Calculated properties

Formula	Space group	System	Method	Remark	Result	measured
B1 strontium telluride	-	-	PBE	-	volume 37.8 A^3/atom	-
Mo10Ge3Si3	Fmm2	uniaxial [100] strain of -0.8%	PBE	-	longest Ge bond length in the first coordination shell 2.832 Å; ⟨ε⊥⟩ 0.193 %	-
Ni3Sn2Bi2	Cm	+2% [100] uniaxial strain, lateral dimensions fixed	PBE	-	density of states within about 0.2 eV of the Fermi energy 0.542 states/eV per atom; strain energy per atom 2.908 meV/atom; uniaxial normal stress (compression negative) 2.583 GPa	-
Sn6PAs3	R-3m	cell parameters taken from Cd6PAs3	HSEsol	-	calculated band-gap energy 0.00 eV	-
WNbSe2Te2	P-6m2	-	rev-vdW-DF2	-	volume 23.5 A^3/atom	-
Zr3Si3N8	R3	-	LDA	-	calculated density 4.869 g/cm³; average nearest-neighbor distance 1.802 Å; unit-cell edge length a 9.127 Å; c 6.664 Å; mean Zr-site bond distance (CN = 4) 2.095 Å	-
NbWMo2S8	P3m1	(0001)-plane biaxial strain: +0.75%	PBE+D3(BJ)	doubtful: the average over energy may be far from the value at the Fermi level itself, and can even change the other way	density of states within about 0.4 eV of the Fermi energy 0.189 states/eV per atom	-
Zr3Al3C5	P63/mmc	(11-20)-plane biaxial strain: -3.6%	PBEsol	-	volume 11.4 A^3/atom	-
hydrophilite (calcium chloride)	-	(100)-plane biaxial strain: -1%	MS2	-	calculated band-gap energy 6.06 eV	unstrained CaCl2 (Pnnm): band gap = 10.5 eV (single crystal, XPS and quantum yield)
InB5P6	Amm2	-	GFN1-xTB (tight binding)	-	volume 17.6 A^3/atom	-
MnNiP2S6	C2	(001)-plane biaxial strain: -1.2%	LDA	-	volume 16.9 A^3/atom	-
PtPdFe2	C2/m	-	PBEsol	-	volume 13.4 A^3/atom	-
scandium tantalate (ScTaO4)	I-4m2	+3% [100] uniaxial strain, lateral dimensions fixed	PET-OMat-S (machine-learned potential)	-	strain energy per atom 12.74 meV/atom; uniaxial normal stress (compression negative) 9.719 GPa	-
In2Ga2AlAs5	Cm	uniaxial [001] strain of +0.5%	MACE-MPA-0 (machine-learned potential)	-	volume 25.9 A^3/atom	-
alpha-antimony trioxide	-	-	rev-vdW-DF2	-	calculated direct gap Eg,dir 3.176 eV	Sb2O3 (orthorhombic, Pccn): optical gap = 3.3 eV
B20 nickel monosilicide	P213	uniaxial [001] strain of -1%	PET-OMat-S (machine-learned potential)	-	strain energy per atom 0.235 meV/atom; uniaxial normal stress (compression negative) -0.791 GPa	-
Y4Sb2Te3	P-43m	-	r2SCAN	-	volume 41.1 A^3/atom	-
SrCaTi2O6	P4/mmm	-	r2SCAN	doubtful	harmonic mean of the directional hole effective masses 1.156 m_e	-
antiperovskite Sr3PbO	Pm-3m	-	PBE+D3(BJ)	-	formation enthalpy -1.53 eV per atom	-
GaAl2PAs2	P3m1	-	GW (G₀W₀@PBE)	-	calculated direct gap Eg,dir 2.324 eV	-
ZrTa2Mo3C6	P2/m	+2.4% biaxial strain in the (001) plane	PBEsol	-	volume 11.1 A^3/atom	-
Ga3Al3NSb5	P3m1	-	PBE	-	density of states within about 0.4 eV of the Fermi energy 0.159 states/eV per atom	-
gadolinium oxyselenide (Gd2O2Se)	P-3m1	uniaxial [0001] strain of +0.75%	PBEsol	-	largest local spin magnetic moment μ_spin 6.782 μB; strain energy per atom 0.475 meV/atom; uniaxial normal stress (compression negative) 1.135 GPa	-
HfCo5NiGe6	Cmm2	under 10 GPa pressure	vdW-DF-cx	-	magnetic moment 0.00 μB/atom	-